## Zr₂MnZn (P4/mmm), neutral missing zinc atom (VZn), 32-atom cell, chemical potentials of the pure elements
SevenNet-0 (machine-learned potential) results
defect formation energy: 1.60 eV

## Fe₃Co₄Si (I4/mmm), neutral missing cobalt atom (VCo), 32-atom cell, chemical potentials of the pure elements
r²SCAN results
defect formation energy: 1.70 eV

## Y₈As₃PS₃ (R3̄m), neutral phosphorus-on-sulfur antisite (PS), 30-atom cell, chemical potentials of the pure elements
GGA-PBEsol results
defect formation energy: 0.93 eV

## YPdBC (P4/nmm), neutral boron-on-carbon antisite (BC), 32-atom cell, chemical potentials of the pure elements
r2SCAN+rVV10 results
defect formation energy: 1.33 eV

## Rb₂ZnAsH (P2₁/m), neutral missing hydrogen atom (VH), 30-atom cell, chemical potentials of the pure elements
r2SCAN+D4 results
defect formation energy: 1.07 eV

## CeNi₉Si₂ (I4₁/amd), neutral nickel-on-silicon antisite (NiSi), 24-atom cell, chemical potentials of the pure elements
GGA-PBEsol results
defect formation energy: 2.43 eV

## BaCaZnSb₂ (Cmc2₁), neutral zinc-on-calcium antisite (ZnCa), 30-atom cell, chemical potentials of the pure elements
r²SCAN results
defect formation energy: 2.75 eV

## In₃PSb₂ (P3̄m1), neutral indium self-interstitial (Inᵢ), 24-atom cell, chemical potentials of the pure elements
r2SCAN+SOC results
remark: doubtful: it includes the strain energy of another functional's geometry
defect formation energy: 1.24 eV

## BaCu2GeS4 (P3121), neutral H interstitial, 24-atom cell, from the pure elements
rev-vdW-DF2 results
remark: doubtful: it includes the strain energy of another functional's geometry
defect formation energy: 1.01 eV

## Ta4NbW11 (P-4m2), neutral W vacancy (site 3 of 7), 32-atom cell, from the pure elements
GGA-PBEsol results
defect formation energy: 4.92 eV

## Ta₂Zn₃Al₃ (Pmmm), neutral aluminum-on-tantalum antisite (AlTa), 32-atom cell, chemical potentials of the pure elements
r2SCAN+rVV10 results
remark: doubtful: it includes the strain energy of another functional's geometry
defect formation energy: 1.60 eV

## TaW₄S₉Te (R3m), neutral fluorine interstitial (Fᵢ), 45-atom cell, chemical potentials of the pure elements
rVV10 results
remark: doubtful: the cells may differ in a second way, such as a distortion that only some of them made, so their differences needn't come from the stated change
defect formation energy: -0.91 eV